Task: estimate the RPBE//rev-vdW-DF2 result for the reaction MoCp(CO)2(NO)* → MoCp(CO)2* + NO* on Mo(110) precovered with 9.1 NH per nm² (in-plane cell area 1.75 nm²) (remark: the layer has a lower arrangement that the search missed; the layer rearranges into a higher form than its reference, and a lower one may exist).
Answer: reaction barrier measured from the adsorbed reactant 0.93 eV, transition-state energy referenced to the vapour-phase reactant -1.24 eV and change in apparent activation energy relative to the clean surface, both measured from the gas phase 1.72 eV

Q: What does r²SCAN+rVV10//rev-vdW-DF2 give for the reaction CoCp2* → Co(Cp)* + (Cp)* on Co/Si-terminated CoSi(100) precovered with 20.5 Co per nm² (in-plane cell area 1.56 nm²) (remark: the same calculation in rev-vdW-DF2 missed its lab check on clean surfaces' barriers; the energy of spin polarization is rev-vdW-DF2's; it may split as it lands; the path may rise further; only an estimate, as no saddle converged; the slab's lower magnetic state isn't used; may be off by tenths of an eV, from the treatment of spin)?
A: The reaction barrier measured from the adsorbed reactant is 0.71 eV.

Q: What does rev-vdW-DF2 give for the reaction Al(CH3CH(CH2)CH3)2(Me-amd)* → Al(CH3CH(CH2)CH3)2* + Me-amd* on Al-terminated NiAl(100) (Me-amd: N,N'-dimethylacetamidinate) (remark: this method missed its lab check)?
A: The reaction barrier measured from the adsorbed reactant is 0.57 eV and the transition-state energy referenced to the vapour-phase reactant is -2.51 eV.

Task: estimate the optB88-vdW//rev-vdW-DF2 result for the step BH3* → BH2* + H* on hfac-precovered Rh(111) (1.3 hfac/nm²) (1.57 nm² cell, hfac: hexafluoroacetylacetonate) (remark: the same calculation in rev-vdW-DF2 missed its lab check on clean surfaces' barriers).
Answer: reaction barrier measured from the adsorbed reactant 0.11 eV and reverse activation barrier from the separately adsorbed products 0.17 eV